compound & case & method & remark & total ionization cross section at an incident electron energy of 8 eV [Å²] & total ionization cross section at an incident electron energy of 10 eV [Å²] & total ionization cross section at an incident electron energy of 12 eV [Å²] & total ionization cross section at an incident electron energy of 15 eV [Å²] & total ionization cross section at an incident electron energy of 20 eV [Å²] & total ionization cross section at an incident electron energy of 30 eV [Å²] \\
\hline
gaseous Mo(NCMe)2 & name: bis(acetonitrile)molybdenum & binary-encounter-Bethe (BEB) theory on Hartree-Fock orbitals with an ωB97M-V threshold & not checked against measurements; Hartree-Fock's electronic state may differ from DFT's & 5.24 & 7.27 & 8.82 & 10.6 & 13.6 & 17.8 \\
gaseous W(CO)(PH3) & name: carbonyl(phosphine)tungsten & binary-encounter-Bethe (BEB) theory on Hartree-Fock orbitals with an ωB97M-V threshold & not checked against measurements; Hartree-Fock's electronic state may differ from DFT's & 0.360 & 1.48 & 2.68 & 4.36 & 7.41 & 11.3 \\
gaseous Ni(EtCp)2 & name: bis(ethylcyclopentadienyl)nickel & binary-encounter-Bethe (BEB) theory on Hartree-Fock orbitals with an ωB97M-V threshold & not checked against measurements; Hartree-Fock's electronic state may differ from DFT's & 0.387 & 1.47 & 2.97 & 5.68 & 12.3 & 22.6 \\
gaseous TiF2(NH3) & name: amminedifluorotitanium & binary-encounter-Bethe (BEB) theory on Hartree-Fock orbitals with an ωB97M-V threshold & not checked against measurements; Hartree-Fock's electronic state may differ from DFT's & 0.128 & 0.320 & 0.540 & 0.822 & 2.12 & 4.53 \\
gaseous TaCl(OEt) & name: chloro(ethoxo)tantalum & binary-encounter-Bethe (BEB) theory on Hartree-Fock orbitals with an ωB97M-V threshold & not checked against measurements; Hartree-Fock's electronic state may differ from DFT's; a ground state's spin is unsure; spin-contaminated & 0.0774 & 0.636 & 1.28 & 2.92 & 6.16 & 10.6 \\
gaseous V(NMe2)4 & name: tetrakis(dimethylamido)vanadium & binary-encounter-Bethe (BEB) theory on Hartree-Fock orbitals with an ωB97M-V threshold & not checked against measurements; Hartree-Fock's electronic state may differ from DFT's & 0.279 & 1.00 & 2.17 & 4.79 & 11.8 & 22.7 \\
gaseous Ru(CO)4(CNMe) & name: tetracarbonyl(methyl isocyanide)ruthenium & binary-encounter-Bethe (BEB) theory on Hartree-Fock orbitals with an ωB97M-V threshold & not checked against measurements; Hartree-Fock's electronic state may differ from DFT's & 0.121 & 0.863 & 1.65 & 2.95 & 6.12 & 12.7 \\
gaseous WCp(CO)(NO) & name: carbonyl(cyclopentadienyl)(nitrosyl)tungsten & binary-encounter-Bethe (BEB) theory on Hartree-Fock orbitals with an ωB97M-V threshold & not checked against measurements; its ionization threshold is unsure; Hartree-Fock's electronic state may differ from DFT's; a ground state's spin is unsure & 0.207 & 1.21 & 2.55 & 4.50 & 8.26 & 14.5 \\